Calculated properties

According to TASK on r2SCAN+rVV10 geometries, 2H-phase MoSe2 (P63/mmc) with 12.5% substitution of Re for Mo (dopant density 2.0×10²¹ cm⁻³) (non-SOC calculation, bulk layered phase, ordered array of charge-neutral dopants, undoped lattice constants from r2SCAN+rVV10) (remark: not checked against measurements) has a share of the conduction band edge on Re of 17 % and a spin splitting of the conduction band edge (minority minus majority) of 0.103 eV.